Simulation summary

r²SCAN run on BaMgPdAg in R3m, rhombohedral finished: ħω_p = 4.25 eV, v_F,rms = 7.32 ×10⁵ m/s, interconnect figure of merit ρλ = 21.0 ×10⁻¹⁶ Ω m², minimum unscreened plasma frequency = 3.00 eV, largest principal value of ω_p = 4.75 eV, ρ × λ (best axis) = 18.0 ×10⁻¹⁶ Ω m²
r2SCAN+rVV10 run on Na2SnGeBr6 in R3 finished: in-plane (ab) electron effective mass = 0.98 m₀, effective mass of electrons along the crystallographic c axis = 0.75 m₀